Task: estimate the ωB97M-V//ωB97X-D3(BJ) result for gaseous ZrF3Cl (name: chlorotrifluorozirconium).
Answer: Cl 3p share of the orbital emptied by vertical ionization 91 %, Zr 4d share of the orbital emptied by vertical ionization 4 % and root-mean-square radius of the orbital emptied by vertical ionization 1.3 Å

Task: estimate the ωB97M-V//ωB97X-D3(BJ) result for gaseous GeCl4(NH3) (name: amminetetrachlorogermanium).
Answer: Cl 3p share of the orbital emptied by vertical ionization 99 % and root-mean-square radius of the orbital emptied by vertical ionization 1.8 Å

Q: What does ωB97M-V//ωB97X-D3(BJ) give for gaseous LaCl3(NHMe2) (name: trichloro(dimethylamine)lanthanum)?
A: The Cl 3p share of the orbital emptied by vertical ionization is 95 % and the root-mean-square radius of the orbital emptied by vertical ionization is 2.8 Å.

Q: What does ωB97M-V//ωB97X-D3(BJ) give for gaseous TaF2Cl3 (name: trichlorodifluorotantalum)?
A: The Cl 3p share of the orbital emptied by vertical ionization is 85 %, the F 2p share of the orbital emptied by vertical ionization is 13 % and the root-mean-square radius of the orbital emptied by vertical ionization is 1.5 Å.